DFT (r2SCAN) predicts that a Zn atom (with a share of the trapped electrons; neighbours O at 1.99, 2.01 and 2.05 Å; nearest metal Zn at 2.64 Å; 1.55 Å from the defect) at an O vacancy (charge 0; the missing O was bonded to 1 In and 3 Zn; nearest metals Zn at 1.5 Å, Zn at 1.7 Å, Zn at 1.7 Å, Zn at 2.7 Å and In at 3.0 Å) in a-InZnO (In:Zn = 1:1) (remark: not checked against measurements; a learned potential made the glass; it may ionize in a larger cell; includes a lasting rearrangement of the glass; with the core hole its sign may differ) has an initial-state zinc 1s core-electron binding energy minus its mean value in the film without defects of 0.86 eV and an initial-state ΔBE(Zn 1s) vs. the same atom without the defect of 0.74 eV. DFT (r2SCAN) gives a Zn atom (bonded to 5 O; to 4 O without the defect; 3.43 Å from the defect) at an O vacancy holding two H (charge +2; as one H on metal and a hydroxyl; the missing O was bonded to 1 In and 2 Ga; nearest metals Ga at 1.9 Å, Ga at 2.1 Å, In at 2.3 Å, Zn at 2.9 Å and Zn at 3.1 Å) in amorphous InGaZnO₄ (remark: not checked against measurements; a learned potential made the glass; includes a lasting rearrangement of the glass; without the cell's charged background, about 0.2 eV higher per unit of positive charge; with the core hole its sign may differ) an initial-state zinc 1s core-electron binding energy minus its mean value in the film without defects of 0.09 eV and an initial-state ΔBE(Zn 1s) vs. the same atom without the defect of -0.28 eV. DFT (r2SCAN) predicts that a Zn atom (bonded to 4 O; to 5 O without the defect; 3.11 Å from the defect) at an O vacancy holding two H (charge 0; as two H on metals; the missing O was bonded to 2 In and 2 Zn; nearest metals Zn at 1.8 Å, In at 2.2 Å, In at 2.4 Å, Zn at 3.0 Å and Ga at 3.4 Å) in amorphous phase of In-Ga-Zn-O with 1:1:2 cation stoichiometry (remark: not checked against measurements; a learned potential made the glass; with the core hole its sign may differ) has an initial-state zinc 1s core-electron binding energy minus its mean value in the film without defects of 0.20 eV and an initial-state ΔBE(Zn 1s) vs. the same atom without the defect of 0.03 eV. DFT (r2SCAN) gives a Zn atom (bonded to 4 O; 3.98 Å from the defect) at an O vacancy (charge 0; the missing O was bonded to 4 Zn; nearest metals Zn at 1.5 Å, Zn at 1.6 Å, Zn at 2.3 Å, Zn at 2.4 Å and Zn at 3.6 Å) in a-GaZnO (Ga:Zn = 1:5) (remark: not checked against measurements; a learned potential made the glass; with the core hole its sign may differ) an initial-state zinc 1s core-electron binding energy minus its mean value in the film without defects of 0.23 eV and an initial-state ΔBE(Zn 1s) vs. the same atom without the defect of -0.01 eV. DFT (r2SCAN) predicts that a Zn atom (bonded to 4 O; 3.75 Å from the defect) at interstitial H (charge +1; as a hydroxyl; nearest metals In at 2.6 Å, In at 2.8 Å, Ga at 2.8 Å, In at 2.9 Å and Ga at 3.1 Å) in amorphous phase of In-Ga-Zn-O with 2:1:1 cation stoichiometry (remark: not checked against measurements; a learned potential made the glass; without the cell's charged background, about 0.2 eV higher per unit of positive charge; with the core hole its sign may differ) has an initial-state zinc 1s core-electron binding energy minus its mean value in the film without defects of -0.41 eV and an initial-state ΔBE(Zn 1s) vs. the same atom without the defect of 0.05 eV. DFT (r2SCAN) gives a Zn atom (neighbours O at 1.86, 1.92 and 1.95 Å; nearest metal Zn at 2.73 Å; 2.51 Å from the defect) at an O vacancy (charge +2; the missing O was bonded to 4 Zn; nearest metals Zn at 2.1 Å, Zn at 2.4 Å, Zn at 2.5 Å, Zn at 2.9 Å and Ga at 3.0 Å) in amorphous Ga-Zn oxide (Ga:Zn = 1:2) (remark: not checked against measurements; a learned potential made the glass; includes a lasting rearrangement of the glass; without the cell's charged background, about 0.2 eV higher per unit of positive charge; with the core hole its sign may differ) an initial-state zinc 1s core-electron binding energy minus its mean value in the film without defects of 0.84 eV and an initial-state ΔBE(Zn 1s) vs. the same atom without the defect of 0.89 eV. DFT (r2SCAN) gives a Zn atom (bonded to 4 O; 2.34 Å from the defect) at interstitial H (charge -1; as a hydroxyl; nearest metals Zn at 2.3 Å, Zn at 2.6 Å, Zn at 2.6 Å, Zn at 2.6 Å and Zn at 2.7 Å) in amorphous In-Zn oxide (In:Zn = 1:2) (remark: not checked against measurements; a learned potential made the glass; it may ionize in a larger cell; metals trap two of the electrons, and in HSE06 such forms are almost never as stable as charge +1; without the cell's charged background, about 0.2 eV higher per unit of positive charge; with the core hole its sign may differ) an initial-state zinc 1s core-electron binding energy minus its mean value in the film without defects of 0.24 eV and an initial-state ΔBE(Zn 1s) vs. the same atom without the defect of 0.28 eV. DFT (r2SCAN) predicts that a Zn atom (bonded to 4 O; 3.08 Å from the defect) at an O vacancy holding one H (charge -1; as H on metal; the missing O was bonded to 1 In and 3 Zn; nearest metals Zn at 1.5 Å, Zn at 1.8 Å, In at 2.0 Å, Zn at 2.5 Å and Zn at 3.1 Å) in a-InZnO (In:Zn = 1:3) (remark: not checked against measurements; a learned potential made the glass; it may ionize in a larger cell; metals trap two of the electrons, and in HSE06 such forms are almost never as stable as charge +1; without the cell's charged background, about 0.2 eV higher per unit of positive charge; with the core hole its sign may differ) has an initial-state zinc 1s core-electron binding energy minus its mean value in the film without defects of 0.26 eV and an initial-state ΔBE(Zn 1s) vs. the same atom without the defect of 0.09 eV. DFT (r2SCAN) predicts that a Zn atom (bonded to 4 O; 2.66 Å from the defect) at an O vacancy (charge +2; the missing O was bonded to 1 In and 2 Ga; nearest metals Ga at 2.0 Å, In at 2.1 Å, Ga at 2.3 Å, Zn at 2.7 Å and In at 3.4 Å) in amorphous phase of In-Ga-Zn-O with 3:1:1 cation stoichiometry (remark: not checked against measurements; a learned potential made the glass; without the cell's charged background, about 0.2 eV higher per unit of positive charge; with the core hole its sign may differ) has an initial-state zinc 1s core-electron binding energy minus its mean value in the film without defects of -0.09 eV and an initial-state ΔBE(Zn 1s) vs. the same atom without the defect of 0.06 eV. DFT (r2SCAN) predicts that a Zn atom (bonded to 4 O; 3.99 Å from the defect) at an O vacancy holding one H (charge -1; as H on metal; the missing O was bonded to 2 In and 2 Ga; nearest metals In at 1.5 Å, Zn at 1.7 Å, In at 2.3 Å, Ga at 2.8 Å and Ga at 3.7 Å) in amorphous phase of In-Ga-Zn-O with 4:2:3 cation stoichiometry (remark: not checked against measurements; a learned potential made the glass; metals trap two of the electrons, and in HSE06 such forms are almost never as stable as charge +1; without the cell's charged background, about 0.2 eV higher per unit of positive charge; with the core hole its sign may differ) has an initial-state zinc 1s core-electron binding energy minus its mean value in the film without defects of -0.54 eV and an initial-state ΔBE(Zn 1s) vs. the same atom without the defect of -0.01 eV. DFT (r2SCAN) predicts that a Zn atom (neighbours O at 1.87, 1.96, 2.05 and 2.08 Å; nearest metal Ga at 2.79 Å; 2.65 Å from the defect) at interstitial H (charge +1; as a hydroxyl; nearest metals Ga at 2.5 Å, Zn at 2.6 Å, Zn at 2.6 Å, Zn at 2.7 Å and Zn at 2.7 Å) in amorphous phase of In-Ga-Zn-O with 1:3:2 cation stoichiometry (remark: not checked against measurements; a learned potential made the glass; without the cell's charged background, about 0.2 eV higher per unit of positive charge; with the core hole its sign may differ) has an initial-state zinc 1s core-electron binding energy minus its mean value in the film without defects of 0.35 eV and an initial-state ΔBE(Zn 1s) vs. the same atom without the defect of 0.56 eV. DFT (r2SCAN) predicts that a Zn atom (bonded to 4 O; 2.47 Å from the defect) at interstitial H (charge -1; as a hydroxyl; nearest metals Zn at 2.5 Å, In at 2.7 Å, In at 2.8 Å, Ga at 2.9 Å and Zn at 2.9 Å) in amorphous In-Ga-Zn oxide (In:Ga:Zn = 2:2:1) (remark: not checked against measurements; a learned potential made the glass; it may ionize in a larger cell; metals trap two of the electrons, and in HSE06 such forms are almost never as stable as charge +1; includes a lasting rearrangement of the glass; without the cell's charged background, about 0.2 eV higher per unit of positive charge; with the core hole its sign may differ) has an initial-state zinc 1s core-electron binding energy minus its mean value in the film without defects of -0.32 eV and an initial-state ΔBE(Zn 1s) vs. the same atom without the defect of 0.41 eV. DFT (r2SCAN) predicts that a Zn atom (with a share of the trapped electrons; neighbours O at 1.92, 1.97 and 2.08 Å; nearest metal Zn at 2.41 Å; 2.92 Å from the defect) at an O vacancy holding one H (charge -1; as H on metal; the missing O was bonded to 2 In and 2 Zn; nearest metals In at 2.2 Å, In at 2.2 Å, Zn at 2.5 Å, Zn at 2.9 Å and Zn at 3.0 Å) in amorphous phase of In-Ga-Zn-O with 2:1:2 cation stoichiometry (remark: not checked against measurements; a learned potential made the glass; it may ionize in a larger cell; metals trap two of the electrons, and in HSE06 such forms are almost never as stable as charge +1; includes a lasting rearrangement of the glass; without the cell's charged background, about 0.2 eV higher per unit of positive charge; with the core hole its sign may differ) has an initial-state zinc 1s core-electron binding energy minus its mean value in the film without defects of 0.42 eV and an initial-state ΔBE(Zn 1s) vs. the same atom without the defect of 0.37 eV. DFT (r2SCAN) gives a Zn atom (bonded to 4 O; 3.16 Å from the defect) at interstitial H (charge -1; as a hydroxyl; nearest metals Ga at 2.5 Å, Zn at 2.6 Å, Zn at 2.6 Å, In at 2.6 Å and Zn at 2.7 Å) in amorphous In-Ga-Zn oxide (In:Ga:Zn = 1:1:4) (remark: not checked against measurements; a learned potential made the glass; it may ionize in a larger cell; metals trap two of the electrons, and in HSE06 such forms are almost never as stable as charge +1; without the cell's charged background, about 0.2 eV higher per unit of positive charge; with the core hole its sign may differ) an initial-state zinc 1s core-electron binding energy minus its mean value in the film without defects of -0.37 eV and an initial-state ΔBE(Zn 1s) vs. the same atom without the defect of 0.15 eV. DFT (r2SCAN) gives a Zn atom (bonded to 4 O; 3.57 Å from the defect) at an O vacancy holding one H (charge -1; as H on metal; the missing O was bonded to 1 In and 2 Ga; nearest metals Ga at 1.5 Å, In at 1.6 Å, Ga at 2.3 Å, Ga at 3.3 Å and Zn at 3.6 Å) in amorphous phase of In-Ga-Zn-O with 1:4:1 cation stoichiometry (remark: not checked against measurements; a learned potential made the glass; metals trap two of the electrons, and in HSE06 such forms are almost never as stable as charge +1; without the cell's charged background, about 0.2 eV higher per unit of positive charge; with the core hole its sign may differ) an initial-state zinc 1s core-electron binding energy minus its mean value in the film without defects of 0.37 eV and an initial-state ΔBE(Zn 1s) vs. the same atom without the defect of -0.09 eV. DFT (r2SCAN) gives a Zn atom (bonded to 5 O; to 4 O without the defect; 2.44 Å from the defect) at interstitial H (charge -1; as a hydroxyl; nearest metals Ga at 2.4 Å, Zn at 2.4 Å, Ga at 2.7 Å, Ga at 2.8 Å and Ga at 2.8 Å) in amorphous Ga-Zn oxide (Ga:Zn = 1:1) (remark: not checked against measurements; a learned potential made the glass; metals trap two of the electrons, and in HSE06 such forms are almost never as stable as charge +1; includes a lasting rearrangement of the glass; without the cell's charged background, about 0.2 eV higher per unit of positive charge; with the core hole its sign may differ) an initial-state zinc 1s core-electron binding energy minus its mean value in the film without defects of 0.14 eV and an initial-state ΔBE(Zn 1s) vs. the same atom without the defect of -0.24 eV.